{"compound": "TiCo4Cu", "space_group": "F-43m", "method": "GGA-PBEsol", "incompressibility [GPa]": 190}
{"compound": "ScBi2Se4", "space_group": "R-3m", "method": "DFT-LDA", "N(E) within ~0.2 eV of E_F [states/eV per atom]": 0.376}
{"compound": "PdNiSi2", "space_group": "P4mm", "method": "r²SCAN", "enthalpy of formation [eV per atom]": -0.4}
{"compound": "KMg4PAs2", "space_group": "P4/mmm", "system": "at p = 2 GPa", "method": "HSE", "V/N [Å3/atom]": 23}
{"compound": "HgSnBi2", "space_group": "I-42d", "method": "GGA-PBEsol", "N(E) within ~0.2 eV of E_F [states/eV per atom]": 0.187}
{"compound": "EuSrTi2O6", "space_group": "I-42m", "method": "HSE12s", "maximum site-projected spin moment [Bohr magnetons]": 6.716}
{"compound": "TaWRuNi5", "space_group": "Amm2", "method": "GGA-PBEsol", "enthalpy of formation [eV per atom]": -0.2}
{"compound": "YbNi2As2", "space_group": "I4/mmm", "system": "biaxially strained by -1% in the (100) plane", "method": "r²SCAN", "remark": "doubtful", "c-axis length [Å]": 9.804}
{"compound": "ordered In0.25Al0.75As", "space_group": "Pc", "method": "GGA-PBEsol", "V/N [Å3/atom]": 24}
{"compound": "Ga2AlN3", "space_group": "Cm", "system": "ordered Cm structure with 50% unlike-atom pairs", "method": "GGA-PBEsol", "enthalpy of formation [eV per atom]": -0.9}
{"compound": "Pd2PtNi5", "space_group": "Cmmm", "method": "GGA-PBEsol", "V/N [Å3/atom]": 12}
{"compound": "Y2ScInN4", "space_group": "Pmmm", "method": "EV93", "remark": "doubtful", "average ε_∞": 9.813, "directionally averaged long-wavelength refractive index": 3.133}
{"compound": "MnTeS2", "space_group": "R-3m", "system": "biaxially strained by -1% in the (0001) plane", "method": "DFT-LDA", "net magnetization [μB per atom]": 0.5}
{"compound": "Ru3Pt", "space_group": "Imm2", "method": "r²SCAN", "V/N [Å3/atom]": 14}
{"compound": "InGa3As3P", "space_group": "R3m", "method": "r²SCAN", "crystallographic density D_x [g/cc]": 5.119, "average nearest-neighbor distance [Å]": 2.439, "cell length a [Å]": 4.050, "c-axis length [Å]": 39.72, "avg. NN distance at the P site (4 neighbors) [Å]": 2.474}
{"compound": "ordered FeAl1.5Ga0.5", "space_group": "Fd-3m", "system": "in the Fe2Al3Si lattice", "method": "HSE", "calculated E_g [eV]": 0.0}